Calculated properties

We ran rev-vdW-DF2 on the Ag2GeS3(010) surface (Cc, monoclinic) (6.0 Å film) (remark: doubtful: it includes the strain energy of another functional's geometry) and found that its surface formation energy is 0.49 J m⁻².